{"compound": "ScAl₂Rh", "space_group": "P4/mmm", "method": "DFT-PBEsol", "remark": "doubtful: the cell and its end members may not have kept one structure", "energy of mixing from ScRh3 and ScAl3 in the Pm-3m structure [meV/atom]": -137.6}